{"compound": "H_i in a-InGaZnO4", "system": "mean over samples", "method": "HSE06 (relaxed in HSE06)", "remark": "a learned potential made the glass; not checked against measurements; the RPA puts such levels lower in energy", "depth of the (+1/-1) level below the conduction band edge with each charge state at its most stable site and only the hydride counted at -1 [eV]": -0.82}